First-principles data

We ran DFT (r2SCAN) on monoclinic NaLiAu2Pb2Te4 [P2, No. 3] and found that its formation energy per atom is -0.54 eV atom⁻¹.
When InScO2 [R-3m] is calculated with RPA@r²SCAN, the formation energy per atom is -1.86 eV atom⁻¹.